ωB97M-V/SMD//B3LYP-D4 gives the fifth transition state in the aqueous cleavage of the Si-O bond of SiF3-OSiH3 (a cluster model of SiO2) by NH2OH (by its O) (3 further explicit waters, etchant at 1 mol/L, associative path; at this point: H transfer) a Si-O WBO (bond to leaving group) of 0.47, a central Si atomic charge (IAO) of 1.92 e and an IAO-derived partial atomic charge on the O being displaced of -0.93 e.
ωB97M-V/SMD//B3LYP-D4 gives the fourth transition state in the aqueous cleavage of the Si-O bond of SiF3-OTi(OH)3 (a cluster model of a silicate of Ti) by water (helped by H3PO4) (3 further explicit waters, etchant at 1 mol/L, associative path; at this point: Si-O breaks and H transfer) a Si-O WBO (bond to leaving group) of 0.19, a central Si atomic charge (IAO) of 1.96 e and an IAO-derived partial atomic charge on the O being displaced of -0.59 e.
ωB97M-V/SMD//B3LYP-D4 gives the first intermediate in the aqueous cleavage of the Si-O bond of SiF3-OSi(NH2)3 (a cluster model of silicon oxynitride) by H3PO4 (3 further explicit waters, etchant at 1 mol/L, associative path; at this point: adduct) a Si-O WBO (bond to leaving group) of 0.67, a central Si atomic charge (IAO) of 2.02 e and an IAO-derived partial atomic charge on the O being displaced of -1.01 e.
ωB97M-V/SMD//B3LYP-D4 gives the second transition state in the aqueous cleavage of the Si-O bond of SiF2-O in the ring SiF2O(SiH2O) (a cluster model of strained SiO2) by H3PO4 (3 further explicit waters, etchant at 1 mol/L, associative path; at this point: 2 H transfers) a Si-O WBO (bond to leaving group) of 0.58, a central Si atomic charge (IAO) of 1.97 e and an IAO-derived partial atomic charge on the O being displaced of -1.06 e.